Calculated properties

According to DFT (PBEsol), the (11-20) surface of LaAuZnAs2 [P3m1] (8.6 Å film) has an ionization potential of 3.92 eV.
At the r2SCAN meta-GGA level, trigonal Cd₃S₂Te(112̄0) [P3m1, #156] (8.5 Å thick) shows an ionization potential of 5.85 eV.
At the HSE06 hybrid DFT level, monoclinic RhBi₂(010) (6.8 Å thick) shows an ionization potential of 4.22 eV.
At the DFT (PBEsol) level, the (11-20) surface of Ga3AlAs4 [P3m1] (4.0 Å film) shows an ionization potential of 5.60 eV.